{"compound": "the reaction SiH3N(C(CH3)(NCH3))(CH3)* → SiH2N(C(CH3)(NCH3))(CH3)* + H* on Co/Si-terminated CoSi2(110)", "method": "rev-vdW-DF2", "remark": "it probably has a faster way to split", "stretched Si-H bond length in the TS geometry (bond breaking) [angstrom]": 1.54, "magnitude of the TS imaginary frequency with the slab atoms held fixed [cm-1]": 260, "net QTAIM charge on the adsorbate in the transition state [e]": -0.26, "ZPE correction to the forward barrier [eV]": -0.05}